Computed values

baddeleyite-type HfO₂, Ti_Hf defect, charge +1, spin 1/2, about C1 symmetry, nucleus: O with 3 Hf at 2.03 to 2.18 Å, 2.76 Å from the atom with the most spin by PBEsol on HSE06 geometries (remark: the sign means little, as η is near 1) → ¹⁷O nuclear quadrupole coupling e²Qq/h -1.22 MHz